| Formula | System | Method | Remark | Stable charge across the gap of Al0.25Ga0.75N [e] |
|---|---|---|---|---|
| nitrogen vacancy with an added oxygen atom near the interface of Si3N4 deposited on the polar faces of Al0.25Ga0.75N | 3.9 Å from interface 1 on the Al0.25Ga0.75N side, metal-face Al0.25Ga0.75N(0001) in contact with Si3N4 | HSE06 | one site in one model; shallow levels aren't counted | 1 |